Computed values

* Ta₅TiIn₂ in I4/mmm, tetragonal: optB88-vdW (remark: doubtful: it includes the strain energy of another functional's geometry) excess enthalpy over a mechanical mixture of P4/mmm Ti₃In and P4/mmm Ta₃In 51.83 meV atom⁻¹